Calculated properties

With PBE+U, we obtain for NaCl-type neodymium monoselenide a magnetization M of 1.60 μB/atom.

With r²SCAN+rVV10, we obtain for SrZnF4 in Cmc21 a CBM effective mass of 0.54 m0.

Calculations on Ta₂SiGe in Pmmm with PBEsol yield a formation enthalpy of -0.20 eV/atom.

Calculations on GeSi₃ in R3m (at 2 GPa) with GW (G0W0@PBE) yield a calculated smallest valence-to-conduction band gap at the same k-point of 1.847 eV.

With PET-MAD-S 1.6 (machine-learned potential), we obtain for Cd₃BeS₃Se in P3m1 a lowest Γ-point phonon frequency excluding acoustic modes (imaginary reported as negative) of 31.10 cm^-1.

Calculations on LaYCo₄P₄ in C2/m (+1% biaxial strain in the (001) plane) with PBE yield a distance from Co to its farthest first-shell neighbor of 2.292 Å and an ε_zz (z normal to the (001) plane) of -0.460 %.

With AM05, we obtain for WMo in R3 (-3.6% biaxial strain in the (10-10) plane) a DOS near E_F (about ±0.2 eV) of 0.529 states/eV per atom.

With PBEsol, we obtain for ScGaO3 in C2/m (on the lattice of GdGaO3) a calculated smallest valence-to-conduction band gap at the same k-point of 2.934 eV.